With rev-vdW-DF2//r2SCAN+rVV10, we obtain for the reaction B-O-H* + Ti(OMe)4 → B-O-Ti(OMe)3* + MeOH (next cycle's ligand exchange; following O-H* + BCl3 → O-BCl2* + HCl and then O-BCl2* + H2O → O-BCl(OH)* + HCl and then O-BCl(OH)* + H2O → O-B(OH)2* + HCl; the grafted B is bonded to one O of the surface) on α-cristobalite SiO2(101) with 4.9 single silanols per nm² (1.63 nm² cell) (remark: not checked against measurements) an energy change on reactant adsorption (adsorbed minus separated) of -1.08 eV, a reaction energy from separated reactants to separated products of -0.34 eV, a ΔE (separated reactants → adsorbed products, before desorption) of -0.97 eV and a gaseous product desorption energy of 0.63 eV.

With r2SCAN+rVV10, we obtain for the reaction N-SiHCl2* + N → N-SiCl2* + NH (hydrogen abstraction by a radical; following N-H* + SiHCl3 → N-SiHCl2* + HCl; the grafted Si is bonded to one NH of the surface) on NH2/NH-terminated β-Si3N4(0001) (6.0 and 6.0 nm⁻², respectively) (in-plane supercell area of 1.50 nm²) (remark: not checked against measurements; no other adsorption site was searched) an energy change on reactant adsorption (adsorbed minus separated) of -0.11 eV.

Calculations on the etch step (*Si)2(*SiH)Si• + IF5(g) → (*Si)2(*SiH)SiF + IF4(g) (the dangling bond taking F from IF5) on Si(100)-(2×1):H with one H per dimer atom (simulation cell of 1.18 nm²) with RPBE//r2SCAN+rVV10 (remark: not checked against measurements) yield an energy change on adsorption of the intact reactant (negative if bound) of 0.21 eV.

With RPBE//r2SCAN+rVV10, we obtain for the reaction Ge-H* + GaMe3 → Ge-GaMe2* + CH4 (ligand exchange on a hydrogen-ended surface) on Ge(100)-(2×1):H, one H per surface dimer atom (A = 1.28 nm² per surface cell) (remark: not checked against measurements) an energy of adsorption before reaction, with negative values for bound states of 0.37 eV, a reaction energy from separated reactants to separated products of -0.72 eV, a reaction energy ΔE, separated reactants → adsorbed products (before desorption) of -0.65 eV and a product desorption energy of -0.08 eV.